First-principles data

Formula; Symmetry; Case; Theory; Remark; Result
NiAl(110)/SiO₂(0001) coincidence interface (α-quartz, O-terminated), W on Al site; -; area per solute 1.74 nm², supercell with 15:8 surface cells, rotation angle 30°, in-plane strains in SiO₂ of 2.9% and 0.8%; DFT (r2SCAN); "not checked against measurements; an idealized interface, with no sites tried inside the SiO2; the partner has distorted; the conductor would break within itself first; the fracture surfaces are metastable; the bare oxygen-rich face may have a lower form"; substitutional-solute segregation energy to the NiAl fracture surface from bulk NiAl (negative for favorable segregation) -0.55 eV
C₂H₅* decomposition to CH₃* and CH₂* over the Si-terminated (210) facet of HfSi (lattice parameters ordered b < c < a); -; -; harmonic transition-state theory on optB88-vdW//rev-vdW-DF2; the same calculation in rev-vdW-DF2 missed its lab check on barriers; "log10(kf/s⁻¹) at 200 °C 0.1; log10(kf/s⁻¹) at 300 °C 2.4; log10(kf/s⁻¹) at 400 °C 4.1; log10 of the reverse rate constant in s⁻¹ at 300 °C, per site at unit coverages 1.6"
wurtzite aluminum nitride; No. 186; Co replacing Al, defects of charge +2 at 1×10²⁰ cm⁻³, no scattering by free electrons or holes, mean over crystal directions; PBEsol (partly with r2SCAN force constants) + T-matrix and Boltzmann transport; "the same calculation in r2SCAN missed its lab check on dopants that give free carriers; from a small supercell, whose images affect the defect strongly"; κ_lat at 300 K with the defects modeled as pure mass disorder 200 W/(m K)
tantalum nitride; No. 189; interstitial B diffusion, kick-out configuration with B in place of N at the energy minimum, transport along the fastest axis [001]; r2SCAN+rVV10 + harmonic transition-state theory on rescaled r2SCAN geometries and vibrations; "not checked against measurements; one saddle of the network is mostly a move of host atoms, with an assumed prefactor; most of the impurity would be trapped at vacancies, so a measured diffusivity would be lower"; "log₁₀[D(100 °C)/(m² s⁻¹)] -49.8; log₁₀[D(400 °C)/(m² s⁻¹)] -30.4; log₁₀[D(800 °C)/(m² s⁻¹)] -21.4; diffusion Ea (local Arrhenius slope, 400 °C) 3.22 eV; log₁₀[D₀/(m² s⁻¹)] at 400 °C -6.2"